At the r²SCAN ΔSCF on r²SCAN+rVV10 geometries level, a C atom (in C4H11NSi; bonded to 2 H and C, and to 3 Mo of the surface) of reacted SiH3(NEt2) (split into C4H11NSi (on Mo) and 2 × H (on Mo)) on clean Mo(110) (coverage 0.89 per nm²) (remark: not checked against measurements; other products may be lower) shows a core-level C 1s binding-energy shift (relative to C bonded to 3 H and C in gaseous SiH3(NEt2), after adding the adsorbate-free surface's work function) of -1.36 eV, an initial-state part of the C 1s shift (relative to C bonded to 3 H and C in gaseous SiH3(NEt2), after adding the adsorbate-free surface's work function) of 2.21 eV and a final-state (screening) part of the C 1s shift (relative to C bonded to 3 H and C in gaseous SiH3(NEt2), after adding the adsorbate-free surface's work function) of -3.57 eV. According to PBEsol ΔSCF on r²SCAN+rVV10 geometries, a C atom (bonded to 3 H and C) of intact adsorbed Si(nPr)Cl3 on (-111)-oriented monoclinic ZrO2 after surface hydroxylation (4.5 × 10¹⁴ OH/cm² in bridging sites) (coverage 0.75 per nm²) (remark: not checked against measurements; partly dissociated, with a bond stretched by over 18%; at best metastable, as a reacted form is lower; a bond of the surface opens) has a core-level C 1s binding-energy shift (relative to C bonded to 3 H and C in gaseous Si(nPr)Cl3) of -1.48 eV. According to r²SCAN ΔSCF on r²SCAN+rVV10 geometries, a C atom (bonded to H, 2 C and Hf; one of 10 alike) of intact adsorbed HfCp2Cl2 on clean Co(0001) (coverage 1.19 per nm²) (remark: not checked against measurements; the hole is probably overscreened in this small cell; a charge-transfer final state, so the main line may lie higher) has a core-level C 1s binding-energy shift (relative to C bonded to H, 2 C and Hf in gaseous HfCp2Cl2, after adding the adsorbate-free surface's work function) of -0.41 eV and a final-state (screening) part of the C 1s shift (relative to C bonded to H, 2 C and Hf in gaseous HfCp2Cl2, after adding the adsorbate-free surface's work function) of -1.93 eV. At the PBEsol ΔSCF on r²SCAN+rVV10 geometries level, a C atom (in C3H7O2V; bonded to H, O and 2 C) of the adsorbed product of the step O-H* + O-VO(OiPr)2* → (O)2VO(OiPr)* + iPrOH (earlier: VO(OiPr)3 binds at O-H and loses OiPr as iPrOH) on a-SiO2 with OH coverage of 4.1 nm⁻² (coverage 0.69 per nm²) (remark: not checked against measurements; one small patch, and a learned potential made the glass; the surface is metastable, as it has a lower form; the product may have lower forms) shows a core-level C 1s binding-energy shift (relative to C bonded to H, O and 2 C in gaseous VO(OiPr)3) of 0.52 eV. At the HSE06 ΔSCF on r²SCAN+rVV10 geometries level, a C atom (bonded to 3 C; 3.8 Å above the adsorbate-free surface's top heavy atom) of intact adsorbed Mg(EtCp)2 on hydroxylated α-Al2O3(0001), with 15.3 bridging OH per nm² (coverage 0.73 per nm²) (remark: not checked against measurements; partly dissociated, with a bond stretched by over 18%) shows a core-level C 1s binding-energy shift (relative to C bonded to 3 C and Mg in gaseous Mg(EtCp)2) of -3.15 eV. At the HSE06 ΔSCF on r²SCAN+rVV10 geometries level, a C atom (bonded to 3 H and C) of intact adsorbed EtCOOH on bare monoclinic HfO2(-111) (coverage 0.76 per nm²) (remark: not checked against measurements; at best metastable, as a reacted form is lower; a bond of the surface opens) shows a ΔBE(C 1s) relative to the C bonded to 3 H and C in gaseous propanoic acid of -1.12 eV. According to PBEsol ΔSCF on HSE06 geometries, a C atom (bonded to 1 H at 1.10 Å and 3 Si at 1.92 to 1.97 Å; bonded to the added H; 3.8 Å into the 4H-SiC from the interface at the Si face (0001) of 4H-SiC) at interstitial H (charge +1; 4.5 Å into the 4H-SiC from the interface at the Si face (0001) of 4H-SiC) in a stack of SiO2 on the {0001} faces of 4H-SiC (structural model 3) (remark: atoms' shifts narrowly missed their lab check; one small model of the interface) has a C 1s binding energy minus its average over interior sites of the 4H-SiC without the defect of 1.48 eV, an initial-state term of the C 1s XPS chemical shift, measured from the mean peak position within the 4H-SiC of the defect-free model of 1.47 eV and a final-state contribution to the C 1s core-level shift relative to the mean line inside defect-free 4H-SiC of 0.01 eV. At the HSE06 ΔSCF on r²SCAN+rVV10 geometries level, a C atom (in C4H10Al; bonded to 3 H and C; 2.5 Å above the adsorbate-free surface's top heavy atom) of reacted AlEt3 (split into C4H10Al (on Ga and O) and C2H5 (on Ga)) on bare (010) face of beta-Ga2O3 (coverage 0.73 per nm²) (remark: not checked against measurements; the surface is metastable, as it has a lower form; other products may be lower) shows a C 1s CLS (zero at C attached to 3 H and C in gas-phase AlEt3) of -0.28 eV.